Simulation summary

| crystal | symmetry | system | method | result | experiment |
|---|---|---|---|---|---|
| CaW$_4$Ru$_{45}$Os$_6$ intermetallic | P-6m2, no. 187 | - | r²SCAN | elastic modulus 469 GPa | - |
| Sr6Gd12Al12O41 | Cm | neutral Gd vacancy | r²SCAN | ΔM$_{tot}$ per vacancy 6 Bohr magnetons | - |
| CuMo$_2$N$_3$ (copper molybdenum nitride) | P-6m2, no. 187 | compare: mixture | RPBE against the same mixture relaxed again | RPBE energy relative to the mixture of competing phases 66 meV atom⁻¹ | - |
| Sc$_2$Ge$_3$Br$_6$Cl$_6$ | P-31m, no. 162 | - | r²SCAN+rVV10 | volume 27.8 Å³/atom | - |
| CaO$_2$ (calcium oxide) | I4/mcm, no. 140 | - | r²SCAN | ΔE$_f$ -2.04 eV atom⁻¹ | CaO2 (I4/mmm): formation enthalpy = -157.5 kcal/mol |
| SrPbS$_2$ (strontium lead sulfide) | I4$_1$/amd, no. 141 | - | r²SCAN+rVV10 | ΔE$_f$ -1.58 eV atom⁻¹ | - |
| AlCrVO$_7$ (aluminum chromium vanadium oxide) | P-1, no. 2 | - | r²SCAN | modulus of rigidity (G) 38 GPa; elastic modulus 102 GPa | - |
| Sc$_5$Pt$_{26}$Te$_{10}$ (scandium platinum telluride) | I4, no. 79 | - | r²SCAN | ΔE$_f$ -0.73 eV atom⁻¹ | - |